DFT results

monoclinic manganese rhodium chloride (MnRhCl6) [#5], atomically thin sheet, 2 layers
functional: rev-vdW-DF2
magnetic moment: 0.50 μB/atom

rhombohedral Mn3Cr2Fe3Co3Si5 [#160]
functional: r²SCAN
remark: doubtful
magnetic moment: 0.50 μB/atom

hexagonal manganese germanide (Mn3Ge) [#194]
functional: GGA-PBEsol
magnetic moment: 1.10 μB/atom
experiment: Mn3Ge (D0_22, I4/mmm): saturation moment per atom = 0.23 μB (298 K, composition Mn3.4Ge)

Y2CrMoCSi2 [Cm], (010) surface, 5.6 Å film
functional: HSE
remark: doubtful: the run may have ended in a false, metastable or unconverged electronic or spin state
magnetic moment: 0.35 μB/atom

tetragonal Sr-Co-Ga compound SrCo2Ga2 [#139], (100) surface, 8.3 Å film
functional: r²SCAN
magnetic moment: 0.48 μB/atom

rhombohedral cesium samarium sulfide (CsSmS2) [#166]
functional: HSE
magnetic moment: 1.25 μB/atom

full-Heusler VCo2Ga, (110) surface, 4.0 Å film
functional: LDA
magnetic moment: 0.00 μB/atom

cubic Ti-V-Co-Al compound TiVCoAl [#216], (110) surface, 4.2 Å film
functional: PBEsol+SOC
magnetic moment: 0.80 μB/atom